DFT results

[HSE06] Si vacancy near the interface of SiO2 on the polar faces of 4H-SiC (model 4), 3.8 Å beneath the SiO₂-covered (0001̄) C face of 4H-SiC, interface 2, site coordinated to 4 C (remark: one site in one model; this method missed its lab check): (-1/-2) charge transition level above the VBM of 4H-SiC = 2.34 eV, -1/-2 transition level below the CBM of 4H-SiC = 0.79 eV, -1/-2 trap level above the valence band edge of amorphous SiO₂ = 4.86 eV, (-1/-2) charge transition level below the CBM of amorphous SiO₂ = 2.62 eV, (-2/-3) charge transition level above the VBM of 4H-SiC = 2.79 eV, -2/-3 transition level below the CBM of 4H-SiC = 0.35 eV